Calculated properties

compound  case  method  isotropic hyperfine parameter a for ⁴⁷Ti [MHz]  ⁴⁷Ti anisotropic hyperfine coupling b (A∥ = a + 2b) [MHz]  e²qQ/h of ⁴⁷Ti [MHz]  electric field gradient asymmetry parameter  site spin magnetisation (Voronoi-cell integration) [electrons]  spin-up minus spin-down s occupation in the atom's PAW sphere [electrons]
rutile (TiO2)  Ga_Ti center, charge +1, spin 1, about Cs symmetry, nucleus: Ti with 6 O at 1.84 to 2.13 Å, 2.13 Å from the atom with the most spin, mean of 2 alike  DFT-HSE06  1.48  -0.08  -16.0  0.17  -0.021  -0.001